Computed values

Calculations on Ag₂ZnGeTe₄ (I4̄, No. 82) (+2.4% shear strain between [100] and [001]) with MACE-MPA-0 (machine-learned potential) yield a total energy per atom referenced to zero strain of 1.018 meV atom⁻¹ and a tangential stress of 0.427 GPa.